Calculated properties

Task: estimate the r2SCAN+rVV10 result for Ag2HgSiTeS3 (Cm).
Answer: maximum phonon frequency 532 1/cm, ωLO,max at Γ 532 1/cm, mean vibrational frequency 178 1/cm, Debye temperature from the mean phonon frequency 342 K, maximum phonon gap width Δω_max 93 1/cm and zero-point vibrational energy 33.1 meV/atom

Q: What does r2SCAN+rVV10 give for As2P (C2/m) (temp. 600 K)?
A: The κL ∥ a (within one 100 nm grain) is 0.99 W/(m·K), the intragranular κ_lat along the b axis (grain size 100 nm) is 8.9 W/(m·K) and the lattice thermal conductivity along the c axis within a single 100 nm grain is 1.2 W/(m·K).